DFT results

According to a mean-field microkinetic model on r²SCAN+rVV10//rev-vdW-DF2 (worse than guessing on published processes), Mo deposition on an Mo(321) substrate by thermal ALD with sequential exposures to MoO2Cl2 and then Si2H6 (doses: 10 Pa for 2 s then 100 Pa for 10 s, with 5 s purges) (remark: this model missed its lab check; every site acts as a step edge in the model; some by-products' volatility is assumed; saturation is unsure, as dense layers rebuild the surface; no growth of Mo, with solid SiO2 favoured; that may be false, as this functional puts deposition too far uphill) has a net Mo growth per cycle (300 °C) of 0.00 atoms/nm² and a net Mo growth per cycle (400 °C) of 0.00 atoms/nm².